Computed values

[r2SCAN+rVV10 with independent particles and r2SCAN+rVV10's gap, where absorption reaches 1 per μm] AlKSb4 [Pnma], gap: own, wavelength: 589, thickness: 500: optical absorption edge taken at α = 1 μm⁻¹ = 0.62 eV
[DFT (r2SCAN)] MoTa6 [C2/m]: magnetic moment = 0.00 μB per atom
[AMSET (on r2SCAN's bands)] CuS3SrY [Pnma], wavelength: 220, thickness: 2000, diameter: 50, bias: 3, gap: HSE06, bands: semilocal: photodiode electron mobility μn = 25.4 cm²/(V s), hole mobility in the photodiode = 10.5 cm²/(V s)
[DFT (r2SCAN)] Hf3MgN4(31-1) surface [C2/m]: surface formation energy = 1.57 J m⁻²